First-principles data

Formula & Symmetry & Theory & r2SCAN k-linear spin-splitting coefficient at the VBM [eV Å] & ΔE_valley (VBM, r2SCAN) [meV] \\
\hline
HgPbS4Zr & I-4 & r2SCAN with spin-orbit coupling & 0.09 & 0.000 \\